Simulation summary

crystal & space group & case & functional & remark & result \\
\hline
BaBi & P-62m & - & DFT-HSE06 & without spin-orbit coupling & calculated band gap 0.24 eV \\
neodymium chromium boride NdCrB4 & #55 & (010) face & DFT-r2SCAN & - & work function 3.67 eV \\